Calculated properties

Within r2SCAN, RhSbTe (Pmn2$_1$, No. 31) is found to have a ρ$_{calc}$ of 8.42 g/cm³, an energy relative to competing phases of -68 meV/atom, a cohesive energy of the solid of 3.97 eV per atom and a DOS at E$_F$ of 0.12 per eV per atom. In the lab, RhSbTe (pyrite type) shows a density of 8.96 g/cm³ (298 K, X-ray density).

Within r2SCAN+rVV10, CsTiBr$_3$ (P6$_3$/mmc, No. 194) is found to have a theoretical lowest direct bandgap of 0.79 eV.

BaAl$_2$Te$_4$ (P4/nbm, No. 125) was studied in r2SCAN+rVV10, where its magnetic moment equals 0.00 μB/atom.

Within r2SCAN, Sr$_{12}$Ni$_2$Sn$_3$ (I4/mmm, No. 139) is found to have a magnetic moment of 0.02 μB/atom.